PBEsol on HSE06 geometries predicts that Mo$_\text{i}$ in diamond cubic Si (Fd$\bar{3}$m) (charge +1, spin 1/2, about C3v symmetry, nucleus: Si with 4 Si at 2.36 to 2.37 Å, 5.93 Å from the atom with the most spin, mean of 3 alike) (remark: sensitive to the k-mesh) has a net spin within the atom's Voronoi cell of 0.008 electrons.